Calculated properties

[WC] (010)-oriented SnSiO4 surface [P21212], slab thickness = 7.4 Å: ionization potential = 6.84 eV
[MACE-MPA-0 (machine-learned potential)] TaCuAl [Amm2], neutral Cu-on-Al antisite (next to 4 Al, 2 Cu and 6 Ta), 36-atom cell, from the pure elements: defect formation energy = 0.56 eV
[DFT (PBEsol)] LuTaO4 [P2/c], (001) surface, 10.5 Å film (remark: doubtful: it includes the strain energy of another functional's geometry): surface energy = 1.44 J/m²
[RPBE] CdZnO2 [P3m1], (11-20) surface, 6.9 Å film: electron affinity = 4.68 eV
[PET-OMat-S (machine-learned potential)] Fe2MoNi2 intermetallic [C2/m]: transverse speed of sound in a polycrystal = 2.733 km/s, elastic Debye temperature = 398.7 K
[DFT (PBEsol)] Ge3Si3N8 [Pm], oxygen substituting for nitrogen (site 4 of 8), 1 out of 16: calculated widest gap near the Fermi level = 2.190 eV, calculated gap between filled and empty levels = 0.000 eV
[HSEsol] lithium silver fluoride (LiAgF2) [Pmn21]: calculated smallest direct gap = 3.410 eV
[DFT (PBEsol)] PdAu intermetallic [R-3m], silver substituting for gold, in-plane biaxial strain of +0.8%, (0001) orientation (pseudocubic {111}), 1-in-16 substitution: lattice constant a = 2.840 Å, lattice constant c = 13.60 Å, mean distance from the doped site to its 12 nearest neighbours = 2.814 Å, change in volume per atom = -0.039 %